Computed values

BiIn2Se4I in Pnma
functional: r2SCAN+rVV10
binding energy of chains: 543 meV/Å

Ga2GeBr8 in #12
functional: rev-vdW-DF2
binding energy of chains: 145 meV/Å

orthorhombic silicon disulfide in #72
functional: r2SCAN+D3
binding energy of chains: 115 meV/Å